{"compound": "O vacancy near the interface of orthorhombic Hf0.5Zr0.5O2(100) on amorphous SiO2", "system": "0.3 Å into the orthorhombic Hf0.5Zr0.5O2 from interface 2", "method": "TASK", "remark": "one site in one model; shallow levels aren't counted; the defect moves or rebonds away from this site; a charge that is stable in HSE06 wasn't tried in r2SCAN", "stable charge with the Fermi level at the VBM of orthorhombic Hf0.5Zr0.5O2 [e]": 2, "stable charge with the Fermi level at the CBM of orthorhombic Hf0.5Zr0.5O2 [e]": -2}
{"compound": "interstitial oxygen close to the interface of o-Hf0.5Zr0.5O2(100) with amorphous Al2O3", "system": "4.1 Å into the amorphous Al2O3 from interface 1, bonded to 3 Al at charge 0, bonded to 3 Al at charge -2", "method": "r2SCAN", "remark": "one site in one model; shallow levels aren't counted; the defect moves or rebonds away from this site", "stable charge with the Fermi level at the VBM of orthorhombic Hf0.5Zr0.5O2 [e]": 0.00, "stable charge with the Fermi level at the CBM of orthorhombic Hf0.5Zr0.5O2 [e]": -2}